## K3AuSe2 in R-3c, neutral Au vacancy, 24-atom cell, from the pure elements
optPBE-vdW results
remark: doubtful: it includes the strain energy of another functional's geometry
defect formation energy: 1.7 eV

## La2Pd3Ge5 in C2/c, #15, neutral Ge_i center, vs. pure elements, 40 atoms/cell
PET-MAD-S 1.6 (machine-learned potential) results
defect formation energy: 2.8 eV

## Zr2SnS6 in P-3m1, #164, neutral Sn_i center, vs. pure elements, 36 atoms/cell
PET-OMat-S+D3(BJ) (machine-learned potential) results
defect formation energy: 0.5 eV

## NiAg2Cu5 in Pmmm, #47, neutral V_Ni center, vs. pure elements, 32 atoms/cell
LDA results
remark: doubtful: it includes the strain energy of another functional's geometry
defect formation energy: 1.3 eV